Task: estimate the GGA-PBEsol result for the (010) surface of In2AlSb2As [Imm2] (6.6 Å film).
Answer: E_surf 0.53 J m⁻²

Task: estimate the LDA result for ordered In₀.₅Al₀.₅Sb [Pmn2₁, #31].
Answer: computed Eg 0.49 eV

Task: estimate the PBE+D3(BJ) result for a neutral sulfur vacancy defect (VS) in 2H-MoS₂ [P6₃/mmc, #194] (supercell of 24 atoms).
Answer: computed largest energy gap near the Fermi level 0.230 eV and computed electronic gap between occupied and empty levels 0.230 eV

Q: What does GGA-PBEsol give for the (110) surface of BaZnF4 [Cmc21] (8.0 Å film)?
A: The E_surf is 0.51 J m⁻².

Task: estimate the PBE+rVV10L result for a sheet of HfZrS4 [C2/m] (2 layers).
Answer: IP 6.36 eV

Q: What does MACE-MPA-0 (machine-learned potential) give for CaZn3Cu2 [Cmmm]?
A: The aggregate shear-wave velocity VS is 2.381 km/s and the Debye characteristic temperature from elastic data is 308.3 K.

Task: estimate the HSE result for neutral antisite phosphorus on the gallium sublattice (PGa) in Al₂GaP₃ [P3m1, #156] (supercell of 24 atoms) (remark: doubtful: the run may have ended in a false, metastable or unconverged electronic or spin state).
Answer: total spin magnetic moment of the cell 0.039 μB and largest local magnetic moment (spin contribution) 0.001 μB

Task: estimate the r²SCAN result for the (11-20) surface of Cd2PCl [P3m1] (8.6 Å film).
Answer: IP 5.48 eV

Task: estimate the PBEsol+D3 result for a neutral Ga-on-Se antisite (site 1 of 2) in gamma-GaSe [R3m] (under +2% of biaxial strain in the (0001) plane, 28-atom cell, Se-rich) (remark: doubtful: it includes the strain energy of another functional's geometry).
Answer: formation enthalpy 4.04 eV

Task: estimate the LDA result for the (11-20) surface of CaCN2 [R-3m] (5.6 Å film) (remark: doubtful: it includes the strain energy of another functional's geometry).
Answer: E_surf 0.88 J m⁻²

Q: What does HSE06@PBE give for a β-Si₃N₄(0001) slab [P6₃/m, #176] (film thickness 4.3 Å)?
A: The computed Eg is 2.70 eV.
Measurements on bulk Si3N4 (amorphous) find a band gap of 5.0 eV (298 K).

Q: What does PBE+D3(BJ) give for the (100) surface of NaBiSSe [Pmn21] (8.4 Å film)?
A: The CBM depth below vacuum is 3.89 eV.

Task: estimate the HSE06@PBE result for an ordered AlP₀.₅As₀.₅(11-20) slab [R3m, #160] (film thickness 9.9 Å).
Answer: computed Eg 1.50 eV

Task: estimate the MACE-MPA-0 (machine-learned potential) result for a neutral Ga-on-Hf antisite (13-fold site) in Hf6FeGa2 [P-62m] (27-atom cell, from the pure elements).
Answer: formation enthalpy 0.61 eV

Q: What does WC give for the (100) surface of Pt2GeSi [Pmn21] (3.7 Å film) (remark: doubtful: it includes the strain energy of another functional's geometry)?
A: The E_surf is 1.25 J m⁻².

Q: What does PBE+D2 give for a nanosheet of Zn₂PBr [R3m, #160] (layer number N = 1) (remark: doubtful: it includes the strain energy of another functional's geometry)?
A: The formation energy per atom is -0.38 eV per atom.

Q: What does r2SCAN+rVV10 give for Sn₆C₅Ge [P3m1, #156]?
A: The lattice parameter a is 3.640 Å and the unit cell dimension c is 18.44 Å.

Q: What does HSE give for ordered Zn₀.₂₅Cd₀.₇₅O [P-43m, #215] (remark: doubtful: it includes the strain energy of another functional's geometry)?
A: The ZnO–CdO mixing energy (F-43m endmembers as reference) is 17.14 meV atom⁻¹.

Task: estimate the GGA-PBEsol result for a bismuth dopant on a tellurium site (BiTe) (3-fold site) in CdGdCsTe₃ [Cmcm, #63] (sublattice concentration 1/18).
Answer: total spin magnetic moment of the cell 41 μB and largest local magnetic moment (spin contribution) 6.905 μB

Task: estimate the r²SCAN result for pyrite-type TiO₂ (remark: doubtful: it includes the strain energy of another functional's geometry).
Answer: formation energy per atom -3.15 eV per atom
In the lab, TiO2 (phase not stated) shows a formation enthalpy of -944.7 kJ/mol (298 K).

Task: estimate the MACE-MPA-0+D3(BJ) (machine-learned potential) result for a nanosheet of BiSbSeTe₂ [P2₁/m, #11] (layer number N = 1).
Answer: cleavage energy 0.45 J m⁻²

Task: estimate the r²SCAN result for a neutral scandium vacancy defect (VSc) (site 3 of 3) in ordered Sc₀.₆Al₀.₂In₀.₂N [Cm, #8] (supercell of 30 atoms) (remark: doubtful: the moment doesn't fit the electron count, so bands are partly filled on this k-mesh).
Answer: total spin magnetic moment of the cell 2.25 μB and largest local magnetic moment (spin contribution) 0.316 μB

Task: estimate the GGA-PBE result for a CaSrPBr(110) slab [P4/mmm, #123] (film thickness 12.3 Å).
Answer: computed Eg (direct) 0.683 eV

Task: estimate the EAM (force field) result for a 2H-Ag(0001) slab (film thickness 4.7 Å).
Answer: E_surf 0.85 J m⁻²
Experimentally, Ag (Fm-3m) has a mean surface energy of 1.14 J/m².

Task: estimate the GGA-PBE result for a silicon dopant on an antimony site (SiSb) in filled skutterudite Fe₄LaSb₁₂ (4.17% Si doping).
Answer: lattice parameter a 9.155 Å, average bond length at the dopant site (2 nearest neighbors) 2.344 Å and ΔV_atom/V_atom -1.120 %

Task: estimate the revTPSS result for Al₆TaTi [P4/mmm, #123].
Answer: near-Fermi-level density of states (DOS, window half-width ≈ 0.4 eV) 0.309 states/eV per atom

Task: estimate the SCAN result for GeSn3PO7 [Pmm2] (middle pair).
Answer: computed electronic gap between occupied and empty levels 0.000 eV

Task: estimate the LDA result for an ordered Sc₀.₅In₀.₅N(11-20) slab [R-3m, #166] (film thickness 14.8 Å).
Answer: IP 4.34 eV

Q: What does GGA-PBEsol give for rutile MgF₂ [P4₂/mnm, #136]?
A: The average high-frequency dielectric constant is 1.999, the zero-frequency electronic refractive index (directional average) is 1.414 and the optical birefringence (extraordinary minus ordinary) is 0.012.
When MgF2 (P42/mnm) is measured, the electronic permittivity is 1.9 (rutile), the refractive index is 1.39 (at 633 nm) and the size of the birefringence is 0.012 (single crystal, green light, optically positive).

Task: estimate the GGA-PBE result for an ordered Ga₀.₅In₀.₅N(11-20) slab [R-3m, #166] (film thickness 4.8 Å).
Answer: mean nearest-neighbour (NN) spacing 2.157 Å, film thickness t from the outermost nuclear positions 3.432 Å and shortest interatomic distance 2.101 Å

Q: What does GGA-PBEsol give for an ordered Hf₀.₅Zr₀.₂₅Ti₀.₂₅N(010) slab [C2/m, #12] (film thickness 6.3 Å)?
A: The E_surf is 2.98 J m⁻².

Q: What does PBE+D3(BJ) give for a phosphorus dopant on a selenium site (PSe) in HfSe₂ [P-3m1, #164] (biaxial ε∥ = -0.75% on (0001), doping level 1/18)?
A: The lattice parameter a is 3.687 Å, the unit cell dimension c is 6.011 Å, the average bond length at the dopant site (3 nearest neighbors) is 2.535 Å and the ΔV_atom/V_atom is -1.373 %.